* Sc-Zr-Ru-In compound ScZrRuIn in No. 99, Ti at the Sc position, 1 in 8: r2SCAN energy of substitution 0.71 eV
* Mg-Pd-Au-Zn compound Mg$_{2}$Pd$_{3}$AuZn$_{10}$ in No. 8: HSE06 density of states within about 0.4 eV of the Fermi energy 0.250 states/eV per atom, mixing enthalpy with respect to Immm MgPd$_{2}$Zn$_{5}$ and Immm MgAu$_{2}$Zn$_{5}$ 0.853 meV atom⁻¹
* Ba$_{6}$PtS$_{5}$ (barium platinum sulfide) in No. 12: PBEsol Hill-averaged shear modulus G$_{H}$ 25.01 GPa, E$_{VRH}$ 63.43 GPa, Poisson's ratio from the Hill-averaged bulk and shear moduli 0.268, polycrystalline P-wave velocity 3.909 km s⁻¹, transverse sound velocity v$_{t}$ of the polycrystalline aggregate 2.200 km s⁻¹
* lithium niobite (LiNbO$_{2}$), W at the Li position, 1 in 8: r2SCAN lattice parameter along the a axis 2.929 Å, avg. dopant–NN distance (6 neighbors) 2.169 Å, per-atom volume change ΔV/V$_{0}$ 1.404 %
* Nb-Au compound NbAu$_{2}$ in No. 191, Fe at the Au position, 1 in 18: PBEsol density of states within about 0.4 eV of the Fermi energy 0.455 states/eV per atom, spin polarisation near the Fermi level -29.15 %, largest on-site spin moment 1.953 μ_B
* Sr-Au-Ga compound SrAu$_{3}$Ga in No. 129: r2SCAN density of states within about 0.4 eV of the Fermi energy 0.309 states/eV per atom
* Ca-Rh-Zn compound Ca$_{4}$Rh$_{2}$Zn$_{3}$ in No. 12, (100)-oriented surface, 14.5 Å film: r2SCAN average distance from each atom to its closest neighbor 2.688 Å, slab thickness d between the centres of the outermost atoms 13.71 Å, shortest interatomic distance d$_{min}$ 2.546 Å
* SrCaIn2Al2Te8 in P422: PBEsol calculated E$_{gap}$ 0.49 eV
* VW$_{2}$CN$_{2}$ in No. 156, neutral interstitial O atom, 24-atom cell, from the pure elements: r2SCAN defect formation enthalpy ΔH$_{f}$ 4.53 eV
* Sr-Cu-In-Sn compound Sr$_{2}$Cu$_{3}$InSn$_{4}$ in No. 21, La at the Sr position, 1 in 6: MS0 (remark: doubtful: it includes the strain energy of another functional's geometry) energy of substitution -0.58 eV
* ZrTi2PdSi4 in Pm: WC E$_{f}$ -0.66 eV/atom
* Cs$_{2}$AgPbBrCl$_{5}$ in No. 79: rev-vdW-DF2 (remark: doubtful: it includes the strain energy of another functional's geometry) E$_{f}$ -1.45 eV/atom
* Mg$_{3}$Cd$_{3}$Se$_{2}$Te$_{4}$ in No. 156, vanadium at the Cd position (site 1 of 3), 1 in 9: r2SCANh calculated largest gap near E$_{F}$ 1.799 eV, calculated highest occupied to lowest unoccupied eigenvalue gap 1.799 eV, net spin magnetic moment per cell 3 μ_B, largest on-site spin moment 2.585 μ_B
* Nb-V-Pd compound Nb$_{6}$VPd in No. 139, (100)-oriented surface, 6.9 Å film: HSE06 electron work function 4.45 eV
* Zn2Sn2P3Sb in C2: PBE0 calculated largest gap near E$_{F}$ 1.623 eV, calculated highest occupied to lowest unoccupied eigenvalue gap 1.623 eV
* Tl$_{2}$ZrSe$_{3}$ (thallium zirconium selenide) in No. 11, neutral vacant Se site (3-fold site), 24-atom cell: HSE03 calculated largest gap near E$_{F}$ 1.145 eV, calculated highest occupied to lowest unoccupied eigenvalue gap 0.290 eV